At the DFT-PBEsol level, KSbSTe in P21/m shows a mean distance from Sb to its 6 nearest neighbours of 2.926 Å.
According to DFT-r2SCAN, InGaAl2Sb2As2 in P2 ((1,1) superlattice) has a mean distance from Sb to its 6 nearest neighbours of 2.959 Å and a mean distance from As to its 6 nearest neighbours of 2.831 Å.